| compound | symmetry | case | functional | computed smallest direct gap [eV] |
|---|---|---|---|---|
| MgSnSb2 | #122 | (110) surface plane, 9.2 Å thick film | HSE06 | 1.205 |